Simulation summary

Compound; System; Functional; Remark; Isotropic ¹¹⁵In hyperfine coupling [MHz]; Principal ¹¹⁵In hyperfine value (smallest in size) [MHz]; Principal ¹¹⁵In hyperfine value (middle in size) [MHz]; Principal ¹¹⁵In hyperfine value (largest in size) [MHz]
am-InGaZnO4; "In atom (neighbours O at 2.08, 2.09, 2.10, 2.20 and 2.32 Å; nearest metal In at 3.10 Å; 2.28 Å from the defect) at an O vacancy (charge +1; the missing O was bonded to 1 In, 2 Ga and 1 Zn; nearest metals Ga at 1.8 Å, Zn at 2.1 Å, In at 2.3 Å, Ga at 2.3 Å and Ga at 3.4 Å)"; r²SCAN; "not checked against measurements; a learned potential made the glass; it may ionize in a larger cell; this method's Ga and In couplings were 30 to 70% too small in two measured radicals; the isotropic part lacks core polarization; this form is never the stable one in HSE06"; 436; 423; 425; 460